{"formula": "Ti8O13", "sg": "R-3", "case": "temperature: 300, bands: hse06, doping: 19", "xc": "Boltzmann transport at a constant relaxation time (r2SCAN's bands fitted to HSE06's, with spin-orbit coupling)", "p-type Seebeck coefficient S (10¹⁹ cm⁻³, 300 K, CRTA) [uV/K]": 314, "conductivity mass of holes (p = 10¹⁹ cm⁻³, T = 300 K) [m₀]": 0.79, "p-type complexity factor Nv*K* at 300 K and p = 10¹⁹ cm⁻³": 1.7, "p-type PF_max (300 K, τ = 10 fs) [μW/(cm K²)]": 16.5, "best-axis power factor S²σ at optimal hole doping at 300 K for a relaxation time of 10 fs [μW/(cm K²)]": 28.4, "p-type PF_best/PF_worst at 300 K and the optimal doping for the best axis": 2.6}